DFT results

Pd4Cu(110) [I4/mmm], 5.8 Å film / PBEsol / surface energy per unit area 1.93 J m-2
Ag2GeTe3(110) [Cmc2_1], 19.8 Å film / r2SCAN / surface energy per unit area 0.21 J m-2
ordered MnAs0.5Sb0.5(11-20) [P-6m2], 7.5 Å film / PBEsol / surface energy per unit area 1.17 J m-2
V5Mo [Cmmm], (100) surface, 4.2 Å film / r2SCAN / surface energy per unit area 2.76 J m-2
FeSbTe [P21/c], (001) surface, 11.7 Å film / LDA (remark: doubtful: it includes the strain energy of another functional's geometry) / surface energy per unit area 1.21 J m-2
Ti4Ni2P3 [Amm2], (010) surface, 21.4 Å film / optPBE-vdW (remark: doubtful: it includes the strain energy of another functional's geometry) / surface energy per unit area 2.17 J m-2
CrGeO4 [I41md], (110) surface, 6.6 Å film / CHGNet 0.3.0 (machine-learned potential) / surface energy per unit area 0.69 J m-2
AlSiO3(10-10) [P-31m], 12.3 Å film / HSE06 / surface energy per unit area 1.45 J m-2